Calculated properties

Task: estimate the r²SCAN+rVV10 result for (Sc, W) co-doped monoclinic Hf₀.₅Zr₀.₅O₂ (P21/c) with 12.5% Sc and 6.25% W on the cation sites (zero external stress, random alloy modelled by one Hf₁₃Zr₁₃Sc₄W₂O₆₄ SQS).
Answer: effective coordination number around Sc 6.6, average bond distance of Sc to its bonded neighbors 2.148 Å, effective coordination number around Hf 6.7, average bond distance of Hf to its bonded neighbors 2.124 Å, effective coordination number around Zr 6.6 and average bond distance of Zr to its bonded neighbors 2.134 Å

Task: estimate the RPBE//r²SCAN+rVV10 result for the reaction N-H* + Zr(OMe)4 → N-Zr(OMe)3* + MeOH (first ligand exchange) on β-Si₃N₄(0001) with NH₂ at 6.0 × 10¹⁴ cm⁻² and NH at 6.0 × 10¹⁴ cm⁻² (lateral cell size 1.50 nm²) (remark: not checked against measurements).
Answer: E(pre-reaction complex) − E(surface) − E(gas-phase reactant) 0.16 eV, reaction energy from separated reactants to separated products 1.03 eV, overall reaction energy at the most favourable site found (isolated reactants → isolated products) 1.15 eV, ΔE (separated reactants → adsorbed products, before desorption) 0.72 eV and desorption energy of the gas-phase product 0.31 eV

Q: What does r2SCAN give for a Zn atom (with a share of the trapped electrons; neighbours O at 1.93 and 1.97 Å; nearest metal Zn at 2.47 Å; 1.83 Å from the defect) at an O vacancy (charge 0; the missing O was bonded to 5 Zn; nearest metals Zn at 1.7 Å, Zn at 1.8 Å, Zn at 2.0 Å, Zn at 2.1 Å and Zn at 2.5 Å) in amorphous In-Zn oxide (In:Zn = 1:2) (remark: not checked against measurements; a learned potential made the glass; it may ionize in a larger cell; with the core hole its sign may differ)?
A: The initial-state Zn 1s binding energy relative to the average for zinc in the defect-free film is 1.04 eV and the initial-state Zn 1s core-level binding energy shift relative to the same atom in the defect-free structure is 0.29 eV.

Task: estimate the HSE06 (partly with r²SCAN force constants) + T-matrix and Boltzmann transport result for As on the Mg site in MgO (uncharged, spin moment 1 μB per defect, 1e20 defects per cm³) (remark: the same calculation in r2SCAN missed its lab check; leaves out scattering by the defect's spin or reorientation).
Answer: mode-averaged phonon-defect scattering rate at 2 THz with only the interatomic force constants (IFCs) perturbed 1.0 ns⁻¹, mode-averaged phonon-defect scattering rate at 3 THz with only the interatomic force constants (IFCs) perturbed 5.9 ns⁻¹, mode-averaged phonon-defect scattering rate at 4 THz with only the interatomic force constants (IFCs) perturbed 24 ns⁻¹, mode-averaged phonon-defect scattering rate at 6 THz with only the interatomic force constants (IFCs) perturbed 100 ns⁻¹, mode-averaged phonon-defect scattering rate at 8 THz with only the interatomic force constants (IFCs) perturbed 110 ns⁻¹ and mode-averaged phonon-defect scattering rate at 12 THz with only the interatomic force constants (IFCs) perturbed 160 ns⁻¹

Q: What does r²SCAN+rVV10 give for the 5-cation-layer CeO₂(111) slab (fluorite, Fm-3m) in vacuum (NH groups replacing surface oxygen one for one, 3 per 51 Å² on each face) (remark: not checked against measurements)?
A: The percentage change from bulk in the separation of cation layers 1 and 2 (labelled from the surface inwards, mean of upper and lower faces) is -0.3 % and the percentage change from bulk in the separation of cation layers 2 and 3 (labelled from the surface inwards, mean of upper and lower faces) is 0.0 %.

Task: estimate the RPBE//rev-vdW-DF2 result for the reaction IrCl(CO)3(g) + Zn(C2H5)2(g) → Ir(s) + Zn(C2H5)Cl(g) + 1/2 C2H4(g) + 1/2 C2H6(g) + 3 CO(g) (remark: this method missed its lab check, putting depositions too far uphill).
Answer: ΔE_rxn (electronic) 1.03 eV, reaction free energy ΔG(T = 200 °C, pi = 1 bar for each gas) -1.08 eV, reaction free energy ΔG(T = 300 °C, pi = 1 bar for each gas) -1.49 eV and reaction free energy ΔG(T = 400 °C, pi = 1 bar for each gas) -1.88 eV

Q: What does LDA on r²SCAN+rVV10 geometries give for (001)-oriented polar orthorhombic ZrO₂ (space group Pca2_1) between short-circuited tantalum-terminated TaC(111) electrodes (8-cation-layer film, NaCl-type TaC coherently strained to it, single domain, atomically abrupt interfaces, cubic fluorite as the polarization reference) (remark: the same calculation in r2SCAN+rVV10 missed its lab check; includes any change in the interface's bonding)?
A: The n-type Schottky barrier for P away from the electrode relative to P toward it is -0.72 eV.

Task: estimate the CCSD(T) with measured sublimation enthalpies and rev-vdW-DF2's formation energy of the solid result for the reaction 2 NiCp(NO)(g) + 5/2 [AlH(CH3)2]2(g) → Ni2Al3(s) + 2 AlCp(g) + 2 CO(g) + 3/2 H2(g) + N2(g) + 8 CH4(g).
Answer: enthalpy of reaction at 298 K -6.91 eV